Simulation summary

We ran HISS+SOC on a (110) film of BeGeN2 (about 7 Å thick (on the ordered crystal's own axes), with Cd for the outermost Be) and found that its electron affinity is 2.89 eV.
When the yttrium niobium carbide Y$_{2}$Nb$_{16}$C$_{9}$ (R3m, no. 160) (two widely spaced dopants) is calculated with r2SCAN+SOC, the near-Fermi-level density of states (DOS, window half-width ≈ 0.4 eV) is 0.549 states/eV per atom.
When neutral antisite Sn on the In sublattice (SnIn) (next to 1 In, 6 Ni and 2 Sn) in Ni-In-Sn compound Ni$_{2}$InSn (Pmm2, no. 25) (24 atoms per supercell, pure elements as reference) is calculated with optB86b-vdW (remark: doubtful: it includes the strain energy of another functional's geometry), the ΔE$_{f}$ is -0.11 eV.
When a neutral Al vacancy defect (VAl) (site 2 of 2) in Ti-Ag-Al compound TiAgAl$_{2}$ (I$\bar{4}$m2, no. 119) (36 atoms per supercell, pure elements as reference) is calculated with r2SCAN+D3(BJ)-ATM, the ΔE$_{f}$ is 1.89 eV.
We ran HSE on the titanium telluride Ti$_{3}$Te$_{4}$ (C2/m, no. 12) and found that its near-Fermi-level density of states (DOS, window half-width ≈ 0.2 eV) is 0.448 states/eV per atom.
We ran PET-MAD-S 1.6 (machine-learned potential) on the Ti-Rh-Al compound TiRh$_{2}$Al (I4/mmm, no. 139) and found that its K$_{0}$ is 187 GPa.
We ran r2SCAN+SOC on a (110) slab of Sr-Ca-Mg compound Sr$_{2}$Ca$_{2}$Mg (I4/mmm, no. 139) (11.7 Å slab) and found that its vacuum work function is 2.74 eV.
We ran HSE on a film with its surfaces parallel to the (110) planes of Gd-Cu-In compound GdCu$_{2}$In (thickness ≈ 9 Å, Hf substituted for the outermost Gd) and found that its calculated band gap is 0.00 eV.